DFT (LDA) run on tetragonal Cu3CoCd4 (P4/mmm) finished: elastic constant C13 = 129.4 GPa, elastic constant C33 = 136.5 GPa, elastic constant C44 = 82.89 GPa, highest zone-centre vibration of the computed cell = 209.4 cm⁻¹, largest spin moment on one atom = 0.547 μB, magnetocrystalline anisotropy (positive for an easy axis) = 0.013 meV/atom
DFT-r2SCAN run on Fe4InGa (P-3m1), 1 + 1 superlattice finished: elastic constant C13 = 78.70 GPa, elastic constant C33 = 242.6 GPa, elastic constant C44 = 58.97 GPa, largest spin moment on one atom = 2.697 μB, orbital moment of the most magnetic element = 0.049 μB, Poisson's ratio (Hill average) = 0.323
DFT-HSE06 run on hexagonal Pb2Co3Ba (P6/mmm) (remark: doubtful: the cell isn't fully relaxed) finished: elastic constant C13 = 35.82 GPa, elastic constant C33 = 97.68 GPa, elastic constant C44 = 15.08 GPa, highest zone-centre vibration of the computed cell = 175.6 cm⁻¹, largest spin moment on one atom = 2.109 μB, Poisson's ratio (Hill average) = 0.380
DFT-PBEsol run on tetragonal AuCoCaGe2 (I-4m2) finished: elastic constant C13 = 77.52 GPa, elastic constant C33 = 165.3 GPa, elastic constant C44 = 45.38 GPa, highest zone-centre vibration of the computed cell = 245.2 cm⁻¹, largest spin moment on one atom = 1.125 μB, Poisson's ratio (Hill average) = 0.309
DFT-r2SCAN run on tetragonal Ga2ZnIr4Fe (P4/mmm) finished: elastic constant C13 = 192.2 GPa, elastic constant C33 = 366.3 GPa, elastic constant C44 = 127.1 GPa, largest spin moment on one atom = 3.428 μB, orbital moment of the most magnetic element = 0.068 μB, Poisson's ratio (Hill average) = 0.311